## Cr at the Σ13 (31-40)[0001] symmetric tilt grain boundary in hcp Ru, substituting for Ru 0.9 Å from the boundary plane, one solute atom per 0.83 nm²
r2SCAN results
remark: this method missed its lab check
segregation energy from a substitutional site in bulk Ru (negative if bound): -0.17 eV